We ran r2SCAN meta-GGA on nickel at an interstitial site in silicon (Si) (q = 0) (remark: such values missed their lab check; one k-point can split like atoms by about 0.3 eV; the frozen core may make Si's shifts 10 to 20% too large) and found that its Si 2p E_B(defective) − E_B(pristine) in the initial-state picture for an atom 4.4 Å from the defect centre is 0.04 eV and its initial-state Si 2p core-level shift (CLS) in binding energy vs. pristine bulk, mean over 3 atoms 4.5 Å from the defect centre is 0.08 eV.
When a pair made of oxygen on the nitrogen site and oxygen on the nitrogen site in beta-silicon nitride (space group P6₃/m, hexagonal) (N site (3 × Si, 1.73–1.74 Å), q = 0) is calculated with r2SCAN meta-GGA (remark: such values missed their lab check; the frozen core may make Si's shifts 10 to 20% too large), the Si 2p E_B(defective) − E_B(pristine) in the initial-state picture for an atom 6.2 Å from the defect centre is -0.26 eV.
We ran r2SCAN meta-GGA on gallium on the silicon site in alpha-quartz silicon dioxide (space group P3₂21, trigonal) (q = -1) (remark: such values missed their lab check; the frozen core may make Si's shifts 10 to 20% too large) and found that its initial-state Si 2p core-level shift (CLS) in binding energy vs. pristine bulk, mean over 4 atoms 3.1 Å from the defect centre is -1.31 eV.
When gallium on the silicon site in 4H-silicon carbide (space group P6₃mc, hexagonal) (4H phase, q = -1, Si lattice site with 4 Si–C distances of 1.89–1.90 Å) is calculated with r2SCAN meta-GGA (remark: such values missed their lab check; the frozen core may make Si's shifts 10 to 20% too large), the initial-state Si 2p core-level shift (CLS) in binding energy vs. pristine bulk, mean over 11 atoms 3.1 Å from the defect centre is -0.50 eV.